Relaxed structures from a DFT study of Ta substituting for Al at the Σ5 (310)[001] symmetric tilt grain boundary in L12 Al3Sc

They can include metastable forms and reference structures, such as a clean host or a free molecule. Learned potentials proposed many of the starting structures, and made any amorphous part.

A slab (Al131Sc44Ta), relaxed in r2SCAN with the first 24 atoms held:
176
Lattice="8.1732 0 0 4.0866 12.923 0 0 0 42.1" pbc="T T F"
Al 3.065 2.261 19.645
Al 7.152 2.261 19.645
Al 3.065 8.894 19.55
Al 7.152 8.894 19.55
Sc 5.108 10.706 20.662
Sc 9.195 10.706 20.662
Al 7.152 12.741 20.888
Al 11.238 12.741 20.888
Sc 5.108 3.992 20.997
Sc 9.195 3.992 20.997
Al 3.065 6.126 21.046
Al 7.152 6.126 21.046
Al 3.065 8.679 22.084
Al 7.152 8.679 22.084
Al 3.065 2.187 22.296
Al 7.152 2.187 22.296
Al 5.108 6.667 22.637
Al 9.195 6.667 22.637
Al 1.022 0.276 22.675
Al 5.108 0.276 22.675
Al 3.065 4.716 23.289
Al 7.152 4.716 23.289
Sc 7.152 11.261 23.374
Sc 11.238 11.261 23.374
Al 5.107 6.746 6.449
Al 9.197 6.615 6.492
Sc 2.956 8.924 6.606
Sc 7.263 8.919 6.605
Al 9.195 4.225 7.489
Al 5.108 4.307 7.479
Al 5.112 10.774 7.594
Ta 9.194 10.74 7.814
Al 7.188 12.505 8.091
Al 11.205 12.502 8.093
Al 3.088 6.287 8.16
Al 7.132 6.285 8.157
Sc 1.022 1.617 8.643
Sc 5.111 1.645 8.651
Al 5.107 8.21 8.748
Al 9.197 8.205 8.755
Al 3.057 3.628 9.302
Al 7.16 3.629 9.298
Al 7.148 10.032 9.421
Al 11.246 10.031 9.419
Sc 5.11 5.577 10.144
Sc 9.197 5.62 10.123
Al 5.108 12 10.051
Al 9.198 12.029 10.11
Al 3.063 1.044 10.635
Al 7.156 1.043 10.636
Al 3.078 7.513 10.732
Al 7.144 7.514 10.734
Al 1.024 2.975 11.297
Al 5.11 2.974 11.31
Sc 5.11 9.433 11.421
Sc 9.198 9.433 11.416
Al 3.06 4.894 12.011
Al 7.16 4.894 12.011
Al 7.149 11.376 12.016
Al 11.245 11.375 12.015
Sc 1.023 0.396 12.629
Sc 5.111 0.388 12.619
Al 9.197 6.849 12.697
Al 5.11 6.853 12.697
Al 3.064 2.331 13.265
Al 7.155 2.331 13.266
Al 3.066 8.791 13.351
Al 7.152 8.792 13.35
Sc 5.11 4.268 13.964
Sc 9.196 4.259 13.967
Al 5.111 10.731 13.967
Al 9.197 10.73 13.977
Al 3.066 6.204 14.62
Al 7.154 6.204 14.62
Al 7.154 12.667 14.577
Al 11.239 12.668 14.577
Al 1.023 1.685 15.217
Al 5.109 1.683 15.214
Sc 5.11 8.146 15.29
Sc 9.196 8.144 15.291
Al 3.066 3.634 15.9
Al 7.153 3.634 15.9
Al 7.154 10.086 15.928
Al 11.238 10.085 15.929
Sc 5.11 12.039 16.523
Sc 9.196 12.04 16.535
Al 5.108 5.569 16.605
Al 9.196 5.568 16.607
Al 3.065 1.032 17.155
Al 7.152 1.032 17.155
Al 3.066 7.462 17.227
Al 7.151 7.461 17.228
Sc 1.023 2.967 17.765
Sc 5.109 2.969 17.765
Al 5.109 9.494 17.876
Al 9.196 9.493 17.877
Al 7.152 11.412 18.508
Al 11.241 11.412 18.508
Al 3.067 4.866 18.621
Al 7.152 4.866 18.622
Al 1.022 0.452 19.177
Al 5.109 0.453 19.177
Sc 5.108 6.909 19.226
Sc 9.196 6.909 19.224
Al 1.021 2.923 23.929
Al 5.107 2.923 23.929
Al 5.109 9.308 23.863
Al 9.196 9.308 23.863
Sc 3.065 7.354 24.644
Sc 7.152 7.354 24.644
Al 3.065 0.916 24.686
Al 7.15 0.916 24.686
Al 5.108 5.43 25.287
Al 9.194 5.429 25.287
Al 5.109 11.904 25.281
Al 9.196 11.904 25.281
Al 7.152 9.945 25.919
Al 11.239 9.946 25.919
Sc 3.063 3.516 25.958
Sc 7.15 3.516 25.958
Al 1.021 1.565 26.587
Al 5.107 1.565 26.587
Al 5.108 8.012 26.575
Al 9.195 8.012 26.576
Al 3.063 6.079 27.248
Al 7.15 6.079 27.248
Sc 7.152 12.541 27.221
Sc 11.239 12.541 27.221
Al 5.107 4.146 27.904
Al 9.193 4.146 27.903
Al 5.108 10.597 27.869
Al 9.194 10.597 27.869
Al 3.064 2.208 28.544
Al 7.15 2.208 28.544
Sc 3.065 8.654 28.533
Sc 7.151 8.654 28.533
Al 1.022 0.277 29.169
Al 5.109 0.277 29.169
Al 5.108 6.727 29.18
Al 9.194 6.727 29.181
Al 7.152 11.25 29.813
Al 11.239 11.25 29.813
Sc 3.064 4.791 29.867
Sc 7.151 4.791 29.867
Al 1.022 2.849 30.499
Al 5.108 2.849 30.499
Al 5.108 9.301 30.47
Al 9.194 9.301 30.47
Sc 3.065 0.907 31.114
Sc 7.152 0.907 31.114
Al 3.064 7.376 31.181
Al 7.151 7.376 31.181
Al 5.109 11.906 31.744
Al 9.195 11.906 31.743
Al 5.108 5.422 31.834
Al 9.195 5.422 31.834
Sc 7.152 9.973 32.369
Sc 11.239 9.973 32.369
Al 3.064 3.471 32.478
Al 7.151 3.471 32.478
Al 1.022 1.52 33.117
Al 5.108 1.52 33.117
Al 5.107 8.034 33.09
Al 9.194 8.034 33.09
Sc 3.064 6.075 33.779
Sc 7.151 6.075 33.779
Al 7.151 12.476 33.857
Al 11.238 12.476 33.857
Al 5.108 4.102 34.297
Al 9.194 4.102 34.297
Al 5.11 10.725 34.255
Al 9.197 10.725 34.255
Sc 3.064 2.188 35.085
Sc 7.151 2.188 35.085
Al 1.02 0.212 35.593
Al 5.106 0.212 35.593

A slab (Al131Sc44Ta), relaxed in r2SCAN with the first 24 atoms held:
176
Lattice="8.1732 0 0 4.0866 12.923 0 0 0 42.1" pbc="T T F"
Al 3.065 2.261 19.645
Al 7.152 2.261 19.645
Al 3.065 8.894 19.55
Al 7.152 8.894 19.55
Sc 5.108 10.706 20.662
Sc 9.195 10.706 20.662
Al 7.152 12.741 20.888
Al 11.238 12.741 20.888
Sc 5.108 3.992 20.997
Sc 9.195 3.992 20.997
Al 3.065 6.126 21.046
Al 7.152 6.126 21.046
Al 3.065 8.679 22.084
Al 7.152 8.679 22.084
Al 3.065 2.187 22.296
Al 7.152 2.187 22.296
Al 5.108 6.667 22.637
Al 9.195 6.667 22.637
Al 1.022 0.276 22.675
Al 5.108 0.276 22.675
Al 3.065 4.716 23.289
Al 7.152 4.716 23.289
Sc 7.152 11.261 23.374
Sc 11.238 11.261 23.374
Al 5.164 6.856 6.455
Al 9.138 6.857 6.456
Sc 7.151 9.061 6.628
Sc 3.066 8.952 6.655
Al 5.002 4.404 7.482
Al 9.301 4.404 7.485
Al 5.094 10.842 7.576
Al 9.209 10.843 7.576
Al 3.066 6.276 8.118
Al 7.151 6.327 8.122
Al 7.152 12.475 8.053
Al 11.24 12.487 8.053
Sc 5.125 1.62 8.544
Sc 1.007 1.619 8.55
Al 5.102 8.284 8.769
Al 9.199 8.284 8.77
Ta 3.067 3.677 9.256
Al 7.15 3.662 9.259
Al 7.152 10.046 9.414
Al 11.239 10.061 9.417
Sc 5.136 5.667 10.135
Sc 9.169 5.666 10.136
Al 5.125 12.006 10.06
Al 9.179 12.006 10.059
Al 7.152 1.046 10.608
Al 3.067 1.099 10.57
Al 3.066 7.553 10.734
Al 7.152 7.556 10.747
Al 1.098 2.984 11.232
Al 5.035 2.983 11.231
Sc 5.107 9.437 11.466
Sc 9.197 9.437 11.466
Al 3.065 4.856 11.946
Al 7.152 4.873 12.006
Al 7.152 11.399 11.985
Al 11.238 11.389 11.995
Sc 1.014 0.39 12.611
Sc 5.117 0.39 12.611
Al 5.098 6.847 12.711
Al 9.209 6.846 12.711
Al 3.066 2.329 13.229
Al 7.152 2.338 13.239
Al 3.065 8.802 13.367
Al 7.152 8.799 13.364
Sc 5.112 4.257 13.964
Sc 9.192 4.257 13.964
Al 5.109 10.744 13.977
Al 9.196 10.745 13.976
Al 3.066 6.199 14.613
Al 7.152 6.202 14.62
Al 7.152 12.678 14.574
Al 11.239 12.672 14.577
Al 1.019 1.685 15.21
Al 5.11 1.685 15.209
Sc 5.109 8.144 15.292
Sc 9.196 8.144 15.292
Al 3.066 3.627 15.891
Al 7.152 3.632 15.9
Al 7.152 10.093 15.928
Al 11.239 10.095 15.924
Sc 5.109 12.044 16.534
Sc 9.195 12.045 16.534
Al 5.112 5.567 16.609
Al 9.193 5.567 16.609
Al 3.064 1.034 17.149
Al 7.151 1.036 17.148
Al 3.065 7.461 17.228
Al 7.151 7.457 17.228
Sc 1.024 2.968 17.766
Sc 5.107 2.968 17.766
Al 5.107 9.495 17.877
Al 9.197 9.495 17.877
Al 7.152 11.415 18.508
Al 11.239 11.414 18.509
Al 3.066 4.868 18.62
Al 7.152 4.868 18.619
Al 1.023 0.454 19.177
Al 5.108 0.454 19.177
Sc 5.108 6.912 19.23
Sc 9.196 6.912 19.23
Al 1.021 2.923 23.929
Al 5.107 2.923 23.929
Al 5.109 9.308 23.864
Al 9.196 9.308 23.865
Sc 3.065 7.354 24.644
Sc 7.151 7.354 24.644
Al 3.064 0.915 24.686
Al 7.151 0.915 24.686
Al 5.107 5.429 25.287
Al 9.195 5.429 25.287
Al 5.109 11.903 25.281
Al 9.196 11.903 25.281
Al 7.152 9.945 25.919
Al 11.239 9.945 25.919
Sc 3.063 3.515 25.958
Sc 7.15 3.515 25.957
Al 1.021 1.564 26.586
Al 5.107 1.565 26.586
Al 5.109 8.012 26.575
Al 9.195 8.012 26.575
Al 3.064 6.079 27.248
Al 7.15 6.079 27.248
Sc 7.152 12.541 27.221
Sc 11.239 12.541 27.221
Al 5.107 4.146 27.903
Al 9.194 4.146 27.903
Al 5.108 10.597 27.869
Al 9.195 10.597 27.869
Al 3.064 2.208 28.544
Al 7.15 2.208 28.544
Sc 3.065 8.654 28.532
Sc 7.152 8.655 28.533
Al 1.022 0.277 29.169
Al 5.109 0.277 29.169
Al 5.108 6.727 29.18
Al 9.194 6.727 29.18
Al 7.152 11.25 29.812
Al 11.239 11.25 29.812
Sc 3.064 4.791 29.866
Sc 7.151 4.791 29.866
Al 1.022 2.849 30.498
Al 5.109 2.849 30.498
Al 5.108 9.301 30.47
Al 9.195 9.301 30.47
Sc 3.065 0.907 31.114
Sc 7.152 0.907 31.114
Al 3.065 7.376 31.181
Al 7.151 7.376 31.181
Al 5.109 11.906 31.743
Al 9.195 11.906 31.743
Al 5.108 5.422 31.834
Al 9.195 5.422 31.834
Sc 7.152 9.973 32.369
Sc 11.239 9.973 32.369
Al 3.064 3.471 32.478
Al 7.151 3.471 32.478
Al 1.022 1.52 33.117
Al 5.108 1.52 33.117
Al 5.107 8.034 33.09
Al 9.194 8.034 33.09
Sc 3.064 6.075 33.779
Sc 7.151 6.075 33.779
Al 7.152 12.476 33.857
Al 11.238 12.476 33.857
Al 5.108 4.102 34.297
Al 9.195 4.102 34.296
Al 5.11 10.725 34.255
Al 9.197 10.725 34.255
Sc 3.064 2.188 35.085
Sc 7.151 2.188 35.084
Al 1.02 0.212 35.593
Al 5.106 0.212 35.593

A slab (Al131Sc44Ta), relaxed in r2SCAN with the first 24 atoms held:
176
Lattice="8.1732 0 0 4.0866 12.923 0 0 0 42.1" pbc="T T F"
Al 3.065 2.261 19.645
Al 7.152 2.261 19.645
Al 3.065 8.894 19.55
Al 7.152 8.894 19.55
Sc 5.108 10.706 20.662
Sc 9.195 10.706 20.662
Al 7.152 12.741 20.888
Al 11.238 12.741 20.888
Sc 5.108 3.992 20.997
Sc 9.195 3.992 20.997
Al 3.065 6.126 21.046
Al 7.152 6.126 21.046
Al 3.065 8.679 22.084
Al 7.152 8.679 22.084
Al 3.065 2.187 22.296
Al 7.152 2.187 22.296
Al 5.108 6.667 22.637
Al 9.195 6.667 22.637
Al 1.022 0.276 22.675
Al 5.108 0.276 22.675
Al 3.065 4.716 23.289
Al 7.152 4.716 23.289
Sc 7.152 11.261 23.374
Sc 11.238 11.261 23.374
Al 5.108 6.749 6.495
Al 9.195 6.749 6.495
Sc 3.064 8.954 6.645
Sc 7.151 8.955 6.645
Al 5.105 4.3 7.477
Al 9.191 4.3 7.477
Al 5.11 10.808 7.562
Al 9.197 10.809 7.56
Al 7.152 12.477 8.048
Al 11.239 12.477 8.048
Al 3.066 6.318 8.169
Al 7.153 6.318 8.169
Sc 1.024 1.637 8.606
Sc 5.111 1.636 8.606
Al 5.105 8.258 8.774
Al 9.192 8.258 8.774
Al 3.063 3.639 9.277
Al 7.15 3.639 9.277
Al 7.153 10.036 9.412
Al 11.239 10.036 9.412
Al 5.109 11.98 10.047
Al 9.196 11.98 10.047
Sc 5.109 5.612 10.134
Sc 9.195 5.612 10.134
Al 3.066 1.012 10.6
Al 7.152 1.012 10.6
Al 3.066 7.519 10.752
Al 7.153 7.519 10.752
Al 1.024 2.968 11.285
Al 5.111 2.968 11.285
Sc 5.109 9.42 11.468
Sc 9.196 9.42 11.468
Al 3.066 4.885 12.008
Al 7.153 4.885 12.008
Al 7.153 11.374 11.992
Al 11.239 11.374 11.992
Sc 1.023 0.382 12.596
Sc 5.11 0.382 12.596
Al 5.11 6.838 12.707
Al 9.196 6.838 12.707
Al 3.066 2.324 13.254
Al 7.153 2.324 13.254
Al 3.065 8.787 13.364
Al 7.151 8.787 13.364
Sc 5.11 4.253 13.965
Sc 9.196 4.253 13.965
Al 5.11 10.738 13.975
Al 9.197 10.738 13.975
Al 3.066 6.196 14.622
Al 7.153 6.196 14.622
Al 7.153 12.67 14.571
Al 11.24 12.67 14.571
Al 1.022 1.68 15.209
Al 5.109 1.68 15.209
Sc 5.109 8.145 15.291
Sc 9.196 8.145 15.291
Al 3.066 3.627 15.897
Al 7.153 3.627 15.897
Al 7.153 10.089 15.929
Al 11.239 10.089 15.929
Sc 5.109 12.041 16.53
Sc 9.196 12.041 16.53
Al 5.109 5.564 16.607
Al 9.195 5.564 16.607
Al 3.065 1.031 17.149
Al 7.152 1.031 17.149
Al 3.065 7.459 17.228
Al 7.152 7.459 17.228
Sc 1.022 2.965 17.763
Sc 5.109 2.965 17.764
Al 5.109 9.494 17.878
Al 9.196 9.494 17.878
Al 7.153 11.413 18.507
Al 11.239 11.413 18.507
Al 3.066 4.864 18.621
Al 7.153 4.864 18.621
Al 1.022 0.452 19.176
Al 5.109 0.453 19.176
Sc 5.109 6.909 19.226
Sc 9.195 6.909 19.226
Al 1.021 2.922 23.931
Al 5.107 2.923 23.93
Al 5.109 9.309 23.863
Al 9.196 9.309 23.863
Sc 3.065 7.356 24.645
Sc 7.151 7.355 24.642
Al 3.064 0.914 24.69
Al 7.15 0.916 24.687
Al 5.108 5.43 25.287
Al 9.194 5.43 25.287
Al 5.11 11.902 25.285
Al 9.194 11.902 25.285
Al 7.151 9.947 25.92
Al 11.239 9.948 25.919
Sc 3.064 3.515 25.961
Sc 7.149 3.514 25.96
Al 1.02 1.561 26.592
Al 5.107 1.561 26.592
Al 5.109 8.016 26.576
Al 9.194 8.015 26.576
Al 3.064 6.081 27.245
Al 7.152 6.084 27.244
Sc 7.152 12.537 27.236
Sc 11.238 12.54 27.218
Al 5.107 4.146 27.901
Al 9.194 4.146 27.9
Al 5.106 10.597 27.869
Al 9.196 10.597 27.868
Al 3.064 2.205 28.544
Al 7.151 2.206 28.542
Sc 3.065 8.655 28.532
Sc 7.151 8.664 28.534
Al 1.021 0.265 29.183
Al 5.109 0.266 29.183
Al 5.108 6.728 29.18
Al 9.194 6.729 29.179
Sc 7.152 4.796 29.848
Al 11.238 11.247 29.821
Al 7.152 11.251 29.831
Sc 3.065 4.783 29.857
Al 1.024 2.852 30.502
Al 5.108 2.852 30.502
Al 5.113 9.309 30.484
Al 9.189 9.309 30.482
Sc 3.065 0.908 31.113
Sc 7.152 0.924 31.105
Al 3.066 7.363 31.167
Al 7.151 7.372 31.175
Al 5.112 5.431 31.816
Al 9.191 5.431 31.816
Al 5.065 11.934 31.822
Al 9.239 11.935 31.822
Sc 11.238 9.924 32.397
Sc 7.152 9.967 32.394
Al 3.066 3.474 32.459
Al 7.151 3.488 32.459
Al 0.979 1.509 33.121
Al 5.151 1.51 33.121
Al 5.126 8.006 33.073
Al 9.175 8.006 33.072
Sc 3.065 6.072 33.759
Sc 7.151 6.062 33.774
Al 7.152 12.51 33.797
Ta 11.238 12.498 33.903
Al 5.095 4.101 34.28
Al 9.208 4.1 34.28
Al 5.068 10.721 34.262
Al 9.235 10.721 34.262
Sc 3.065 2.238 35.088
Sc 7.151 2.259 35.125
Al 1.024 0.26 35.526
Al 5.106 0.259 35.527
